Calculated properties

SiGe in #166, neutral Ge(Si), 52-atom cell | HSE06 (remark: doubtful: the step to a band edge, which was taken from another method's bands, may not hold here) | computed widest band gap in the vicinity of the Fermi level: 1.093 eV | computed energy gap between occupied and unoccupied states: 1.093 eV [experimental value: Si0.5Ge0.5 (alloy, amorphous): optical gap = 1.43 eV (film, hydrogenated a-Si,Ge:H, about 50 at.% Ge, magnetron sputtered, Tauc plot)]
AgLiBaGeSe4 in #82 | MACE-MPA-0 (machine-learned potential) | atomic volume: 26.8 Å^3/atom
NiRuGe2 in #4 | SevenNet-l3i5 (machine-learned potential) | Voigt–Reuss–Hill shear modulus: 37.92 GPa | Hill-averaged Young's modulus: 104.3 GPa
wurtzite aluminium antimonide, (11-20) surface, 6.5 Å film | LAK (remark: doubtful: it includes the strain energy of another functional's geometry) | surface energy: 0.63 J m⁻²